First-principles data

At the transition-state theory on rev-vdW-DF2//r2SCAN+rVV10 level, the reaction O-H* + WCl5 → O-WCl4* + HCl at a full inhibitor layer of bis(dimethylamino)dimethylsilane (bound by SiMe2(NMe2)2 + H* → SiC4H12N* + C2H7N; 2.1 per nm²), less one molecule per cell, on a-SiO2 slab with 4.1 surface OH per nm² (1.45 nm² supercell, gas pressure 10 Pa) (remark: not checked against measurements; one patch of a glass that a learned potential made; the reference layer relaxed to a lower form; the slab has a lower form; with estimated vibrations) shows a log10 of the net rate per site in s⁻¹, ignoring competing reactions (250 °C) of -2.9, a log10 of the net rate per site in s⁻¹, ignoring competing reactions (400 °C) of -2.4 and a log10 of the net rate per site in s⁻¹, ignoring competing reactions (550 °C) of -2.1.

According to transition-state theory on optB88-vdW//r2SCAN+rVV10, the reaction C3H7Cl2Si* + H2O → C3H8Cl2OSi + H* at a full inhibitor layer of trichloro(propyl)silane (bound by Si(nPr)Cl3 + H* → SiC3H7Cl2* + HCl; 2.6 per nm²) on amorphous Si3N4 with surface densities of 4.3 NH2 and 4.3 NH per nm² (1.16 nm² supercell, gas pressure 10 Pa) (remark: r2SCAN+rVV10 missed its lab check on layers' densities and losses; a higher saddle may lie on the way; its edge-sharing tetrahedra may be unusually reactive; one patch of a glass that a learned potential made; the loss may only thin the layer; the slab has a lower form) has a log10 of the net rate per site in s⁻¹, ignoring competing reactions (150 °C) of -8.8, a log10 of the net rate per site in s⁻¹, ignoring competing reactions (250 °C) of -7.0, a log10 of the net rate per site in s⁻¹, ignoring competing reactions (350 °C) of -5.8 and a log10 of the net rate per site in s⁻¹, ignoring competing reactions (450 °C) of -4.9.